Within DD-PBE0 on HSE06 geometries, a tungsten dopant on a silicon site (W_Si) in 3C-silicon carbide (3C polytype, charge +1, spin 1/2, about D2d symmetry, nucleus: W with 4 C at 1.99 Å, part of the defect and with the most spin) is found to have a spin density integrated over the atom's Voronoi cell of 0.686 electrons.